First-principles data

According to r2SCAN+D4, Cd2SeI2 (I-4m2) has a calculated density of 5.08 g/cc and a formation energy with respect to competing phases of 12 meV per atom.

According to r2SCAN, the (1 3 0) surface of SrCr4N4 (I4/m) has a workfunction of 2.85 eV.